DFT-r2SCAN gives In<sub>2</sub>PAs (space group #160) a calculated lowest direct bandgap of 0.443 eV.

PET-OMat-S (machine-learned potential) gives TaNbWCo9 (space group R3m) an enthalpy of formation of -0.2 eV/atom.

DFT-PBEsol gives GaPtFeMn (110) (space group #216) (8.5 Å thick layer) (remark: doubtful: it includes the strain energy of another functional's geometry) a surface formation energy of 2.1 J/m2.

DFT-PBE gives P replacing S (P<sub>S</sub>) (site 2 of 5) in Zn<sub>2</sub>Cd<sub>2</sub>MgS<sub>5</sub> (space group #160) (1 in every 20 substituted) (remark: doubtful: the moment doesn't fit the electron count, so bands are partly filled on this k-mesh) a net μ<sub>spin</sub> per cell of 0.778 Bohr magnetons and a max. atomic spin moment m<sub>s</sub> of 0.248 Bohr magnetons.